Calculated properties

Cu (111), bare, reaction MoO2(acac)2 → MoO2(acac)* + acac* (MoO2(acac)2 = bis(acetylacetonato)dioxomolybdenum), 1.48 nm² cell by r2SCAN+rVV10 (remark: crowded by its periodic images; the saddle may be that of another motion) → shorter of the two scissile molybdenum–oxygen bond distances at the transition state 3.38 Å, molybdenum–oxygen distance in the transition state for the longer of the two such bonds broken in the reaction 5.53 Å, lower limit on the imaginary-mode wavenumber at the TS 39 1/cm
surface-hydroxylated (-111)-oriented monoclinic HfO₂ carrying 2.3 terminally bound and 2.3 bridged OH per nm², reaction MoOCl4 → MoOCl3* + Cl*, 1.31 nm² cell by r2SCAN+rVV10 (remark: other bonds change too) → Mo–O separation at the saddle point for the bond that forms 1.85 Å, Cl–Hf separation at the saddle point for the bond that forms 2.52 Å, d_TS(Mo–Cl) of the bond cleaved in the reaction 2.90 Å, lower limit on the imaginary-mode wavenumber at the TS 50 1/cm